r2SCAN on r2SCAN+rVV10 geometries gives intact adsorbed Si(nPr)(OMe)3 on β-Si3N4(0001) with 6.0 NH2 and 6.0 NH per nm² (coverage 0.67 per nm²) a shift of the vacuum level by the adsorbate (relative to the adsorbate-free surface) of -0.30 eV.